{"compound": "monoclinic Li₃ZrCl₇", "space_group": "Cm, #8", "method": "HSE06", "calculated band gap [eV]": 4.6}
{"compound": "monoclinic Cd(H₂PO₄)₂·2H₂O", "space_group": "P2₁/c, #14", "method": "r2SCAN+rVV10", "mean electron mass [m_e]": 0.53}
{"compound": "monoclinic Tl₃VBr₇", "space_group": "C2, #5", "method": "r2SCAN+U+rVV10", "net moment [μB/atom]": 0.1}
{"compound": "K2BaUTe4", "space_group": "P2/m", "method": "r2SCAN+rVV10 shifted to the HSE06 gap", "refractive index at 589 nm (at 33° from c)": 2.36, "refractive index at 589 nm (at 15° from a)": 2.67, "refractive index at 589 nm (along b)": 2.69}